Compound, System, Functional, Remark, CQ(⁴⁷Ti) [MHz]
rutile (TiO₂), "palladium dopant on a titanium site, charge -2, spin 1, about D2h symmetry, nucleus: Ti with 6 O at 1.86 to 2.03 Å, 3.53 Å from the atom with the most spin, mean of 4 alike", PBEsol on HSE06 geometries, not checked against measurements, 16.4